DFT results

MgGeTeO6 (space group P312, no. 149) | r²SCAN | elastic constant C33 174.9 GPa | elastic constant C44 61.80 GPa | Poisson's ratio (Hill average) 0.258 | longitudinal speed of sound in a polycrystal 6.727 km/s | transverse speed of sound in a polycrystal 3.841 km/s | elastic Debye temperature 575.5 K
WInN3 (space group Pmc21, no. 26), +3% biaxial strain in the (001) plane | r²SCAN | computed band gap 1.42 eV
Al5Ni3Ti (space group Imm2, no. 44) | r²SCAN | density 4.359 g/cm³ | mean distance to the nearest neighbour 2.437 Å | lattice constant a 4.042 Å | lattice constant b 11.87 Å | lattice constant c 5.701 Å | mean distance from the Ni site to its 8 nearest neighbours 2.456 Å
Bi2NiRuTi2 (space group I-42d, no. 122), +0.8% biaxial strain in the (001) plane | HSE | computed band gap 0.63 eV